crystal & space group & case & functional & remark & result \\
\hline
MgScPt$_6$ intermetallic & P4/mmm & - & MS1 & - & density of states within about 0.4 eV of the Fermi energy 0.656 states/eV per atom \\
lanthanum nickel aluminum sulfide (La$_3$NiAlS$_7$) & P6$_3$ & Li dopant on a Ni site, substituted fraction x = 1/4 & r2SCAN+rVV10 & not the ground state & total magnetization of the cell 5 Bohr magnetons; largest local magnetic moment (spin contribution) 1.339 Bohr magnetons \\